Within GFN1-xTB (tight binding), monoclinic GaAl₂As₃ [Cm, no. 8] (Cm order with 44% unlike pairs) is found to have a ΔE relative to the Cm ordered structure (39% unlike pairs) of -2.122 meV per atom.